bare (0001) surface of α-Al2O3, surface Al atom (bonded to 6 O; 0.7 Å below the adsorbate-free surface's top heavy atom) beside reacted SiCl4 (split into Cl3Si (on Al and O) and Cl (on Al)), adsorbed at an areal density of 0.73/nm²; HSE06 ΔSCF on r2SCAN+rVV10 geometries (remark: its lab check passed, but had no case like this; its calibration, in a metal, may not carry over; other products may be lower); Al 2p3/2 BE (vs. E_vac of the adsorbate-free surface, one-point calibration to experiment) 78.76 eV